Computed values

## adsorbate-free Ru(0001), band of the C-O stretch of O bonded to C and Ru (2 modes per cell) at the reacting site after the step W(CO)5* → W(CO)4* + CO* (earlier: W(CO)6 dissociates at its bond to CO), in-plane cell area of 1.0 nm²
r2SCAN+rVV10 results
remark: such values missed their lab check in r2SCAN+rVV10; the product may have lower forms
harmonic wavenumber of the band's lowest mode: 1519 cm-1
harmonic wavenumber of the band's highest mode: 1534 cm-1

## otherwise H-passivated (110) surface of Si, band of the Si-H stretch of SiH bonded to three Si (2 modes per cell) at the reacting site after the step Ga(CH3)3(g) → Ga(CH3)2* + CH3* (at two bonded surface atoms (bare Si and bare Si)), in-plane cell area of 1.3 nm²
r2SCAN+rVV10 results
remark: the product may have lower forms
harmonic wavenumber of the band's lowest mode: 2116 cm-1
harmonic wavenumber of the band's highest mode: 2142 cm-1

## trimethylsilylated α-cristobalite SiO2(101) (2.4 OSiMe3/nm², 2.4 OH/nm²), band of the rock of CH3 bonded to Si (mixed with the antisymmetric Si-C stretch of CH3 bonded to Si; motion of the slab's own bonds; the 3rd highest in wavenumber of 3 such; 9 modes per cell), in-plane cell area of 1.6 nm²
r2SCAN+rVV10 results
remark: such values missed their lab check in r2SCAN+rVV10; one of several forms of this termination; less sure, as it couples to atoms that were held
harmonic wavenumber of the band's lowest mode: 670 cm-1
harmonic wavenumber of the band's highest mode: 699 cm-1

## Ir(111) + 1/4 ML O (fcc hollows, 2×2), band of the C-H stretch of CH bonded to two C and Ru (the higher in wavenumber of 2 such; 8 modes per cell) at the reacting site after the step RuCp2 → C10H9Ru* + H* (RuCp2 dissociates at a C-H bond of a ring), in-plane cell area of 1.0 nm²
r2SCAN+rVV10 results
remark: such values missed their lab check in r2SCAN+rVV10; the product may have lower forms
harmonic wavenumber of the band's lowest mode: 3197 cm-1
harmonic wavenumber of the band's highest mode: 3244 cm-1